Simulation summary

Bi3Zr4 (space group I-43d), neutral Zr_i, 28 atoms/cell
functional: r²SCAN+SOC
density of states N(E) averaged over approximately E_F ± 0.4 eV: 0.655 states/eV per atom

Ni2As (space group Fm-3m), Ga_As, 25% Ga doping
functional: revTPSS
density of states N(E) averaged over approximately E_F ± 0.4 eV: 0.700 states/eV per atom

D019 Ir3Mo, Be_Ir, site fraction 1/18
functional: vdW-DF3-opt1
density of states N(E) averaged over approximately E_F ± 0.4 eV: 0.651 states/eV per atom

Al8C3N4 (space group R-3m), Br_N (site 2 of 2), 8.33% Br doping
functional: r²SCAN-L
density of states N(E) averaged over approximately E_F ± 0.4 eV: 0.073 states/eV per atom